Calculations on the etch step *GaF + HF(g) → *GaF-F + H (on 1 O), where F is shared with In (HF splitting its H-F bond; once the site has reacted with 1 HF) on adsorbate-free amorphous InGaZnO4 (at a site with one Ga that starts bonded to O at 1.87, O at 1.89, O at 1.90, O at 1.94 and F at 2.20 Å, 1.16 nm² cell) with r²SCAN+rVV10 (remark: not checked against measurements; one patch of a glass that a learned potential made; the product is barely a minimum; the reference surface relaxed to a lower form) yield a relative energy of the product (separated reactants = 0) of -1.17 eV.
With HSE06 on r²SCAN geometries, we obtain for interstitial O at the Ga core of the 90° Shockley partial in GaSb (space group F-43m) (Burgers vector 1/6⟨112⟩, line along ⟨110⟩, glide plane (111), core structure: glide set, with the double-period reconstruction, one defect per 17.3 Å of line) (remark: not checked against measurements; an electronic state is unsure) a most stable charge state at the dislocation core with the Fermi level at mid-gap of 0.00 e, a stable q (bulk site, EF − EV = Eg/2) of 0.00 e and a +2/0 charge-state transition energy at the dislocation core, referenced to the bulk valence band edge of 0.22 eV.
With r²SCAN+rVV10 on rev-vdW-DF2 geometries, we obtain for an ordered monolayer of the amine C4H11N (R-NH2 → RNH2*, R = butyl) on clean TiN(100) (Γ = 4.48 molecules nm⁻², 2/cell) (remark: this kind of calculation missed its lab check; such changes were mostly too negative) a work function shift relative to the uncoated surface of -1.80 eV.
Calculations on the reaction Al(THF)2* + 3 F* → Al vacancy + AlF3(THF)2(g) at a top Al atom (originally bonded to 6 F) on alpha-AlF3 (01-12), 6-fold coordinated site (1.92 nm² surface cell) with RPBE//r²SCAN+rVV10 (remark: not checked against measurements; a state may be metastable) yield an energy change on desorption of the etch product of 2.32 eV.
With r²SCAN, we obtain for vacancy-assisted rhodium migration in IrO2 (space group P42/mnm) (Ir-site substitutional–vacancy pair, vacancy also on the Ir site) a QB(Rh, TS) from Bader charge analysis of 1.51 e, a magnetic moment of Rh at the transition state of 0 μB, a V_rel (saddle point) of 1.2 Å3 and a shortest Rh-O interatomic distance at the saddle point of 1.95 angstrom.
With binary-encounter-Bethe (BEB) theory on G0W0 levels//ωB97X-D3(BJ), we obtain for gaseous Zr(NH2)2(NMe2) (name: diamido(dimethylamido)zirconium) (remark: not checked against measurements) a peak value of the total electron ionisation cross-section Q_ion of 20.8 Å² and a peak position of the electron-impact ionization cross section of 70 eV.
Calculations on a Pca2_1 Hf0.5Zr0.5O2 (111) slab in vacuum (6 cation layers) (polar axis c, Hf and Zr in alternate planes, with 1 × (OH⁻ added on the positive face and H⁺ added on the negative face), doped with 1 La for Hf and 1 interstitial H per 45 Å² cell, dopants in the outermost cation layer at the polarization's negative face) with one-shot HSE06 on r²SCAN+rVV10 orbitals and geometries (remark: not checked against measurements) yield a solution energy relative to hexagonal La2O3, H2O and monoclinic HfO2 of -1.742 eV per La.
With PW6B95-D3(BJ)//ωB97X-D3(BJ), we obtain for the encounter complex for gas-phase conversion of Al(CH3)2Cl and SiH(CH3)3 into AlH(CH3)Cl and Si(CH3)4 by ligand exchange (total electron spin 0) (remark: not checked against measurements) a ΔH_298 with respect to the isolated reactants of -41.7 kJ mol⁻¹.